Computed values

gaseous Zr(OH)4⁺ (doublet, cation of: tetrahydroxozirconium) was studied in ωB97X-D3(BJ), where its minimum Zr–O distance between central atom and ligand equals 1.879 angstrom, its largest Zr–O separation between centre and ligand equals 2.045 angstrom, its θ_min(O–Zr–O) equals 67 deg and its θ_max(O–Zr–O) equals 119 deg.

gaseous ZrO(OH)2⁺ (doublet, cation of: dihydroxooxozirconium) was studied in ωB97X-D3(BJ), where its minimum Zr–O distance between central atom and ligand equals 1.865 angstrom, its largest Zr–O separation between centre and ligand equals 1.945 angstrom, its θ_min(O–Zr–O) equals 108 deg and its θ_max(O–Zr–O) equals 119 deg.

gaseous Zr(OMe)4(NCMe) (NCMe: acetonitrile) was studied in PBE0-D3(BJ), where its shortest Zr-O distance, centre to ligand equals 1.928 angstrom, its upper end of the range of central Zr to ligand O distances equals 1.948 angstrom, its R(Zr-N), central atom-ligand equals 2.524 angstrom, its IAO atomic charge at the Zr centre equals 1.58 e and its QTAIM charge on the central Zr equals 2.67 e.